First-principles data

r²SCAN+rVV10 gives a Zr atom (in C7H11NZr; bonded to N and 5 C, and to 3 O of the surface) of the adsorbed product of the step O-H* + O-Zr(C5H5)(NMe2)2* → (O)2Zr(C5H5)(NMe2)* + HNMe2 (earlier: ZrCp(NMe2)3 binds at O-H and loses NMe2 as HNMe2) on α-Al₂O₃ (0001) (hydroxylated, bridging OH: 15.3 nm⁻²) (adsorbed at a surface density of 0.73 × 10¹⁴ per cm²) (remark: the product may have lower forms) a bond length Zr-N of 2.17 Å, a shortest bond length Zr-C of 2.66 Å, a longest bond length Zr-C of 2.76 Å, a shortest bond length Zr-O (to the surface) of 1.95 Å, a longest bond length Zr-O (to the surface) of 2.36 Å and a height above the adsorbate-free surface's top heavy atom of 1.3 Å.